Calculated properties

Sc4Y4As4Bi3Sb (R3m)
functional: PET-OMat-S (machine-learned potential)
cell volume per atom: 25.7 Å³/atom

trigonal NbTaMgBa<sub>3</sub>O<sub>9</sub> (P3m1), V<sub>Ba</sub><sup>0</sup> center (site 3 of 3), 30-atom supercell
functional: r²SCAN
average outward displacement of the defect's nearest neighbors: 0.026 angstrom
largest atomic shift in the host crystal: 0.109 angstrom

orthorhombic AsB8N3P4 (Pmm2, orthorhombic), Zn atom occupying a B lattice site (site 1 of 6), with 6.25% zinc
functional: HSE
remark: doubtful: a missing or small moment may come from starting with too little spin, or none
computed highest occupied to lowest unoccupied eigenvalue gap: 0.000 eV
net spin magnetic moment per cell: 0.000 μ_B
largest single-site spin moment (m<sub>max</sub>): 0.000 μ_B

monoclinic Ni<sub>2</sub>Pt<sub>3</sub>Co (C2/m), Pt<sub>Ni</sub><sup>0</sup> center (site 3 of 3), 36-atom supercell
functional: r²SCAN
net spin magnetic moment per cell: 29.75 μ_B
largest single-site spin moment (m<sub>max</sub>): 2.203 μ_B

tetragonal B<sub>4</sub>Si<sub>4</sub>Ge<sub>4</sub>AsP<sub>3</sub> (P-4)
functional: PET-OMat-S (machine-learned potential)
isotropic aggregate V<sub>S</sub>: 4.530 km s⁻¹
Debye temperature from elastic constants: 584.6 K

trigonal Al<sub>3</sub>GaN<sub>3</sub>Sb (P3m1)
functional: r2SCAN+rVV10
formation energy per atom: -1.05 eV per atom

Hf5Ru4Co (P4/mmm), (101) surface, 6.3 Å film
functional: HISS
remark: doubtful: it includes the strain energy of another functional's geometry
surface formation energy: 2.95 J/m2

monoclinic ordered GeS<sub>0.375</sub>Te<sub>0.625</sub> (Pm), Ge<sub>S</sub><sup>0</sup> center (site 1 of 3), 32 atoms per supercell, pure elements as reference
functional: vdW-DF3-opt2
remark: doubtful: it includes the strain energy of another functional's geometry
ΔE<sub>f</sub>: 1.60 eV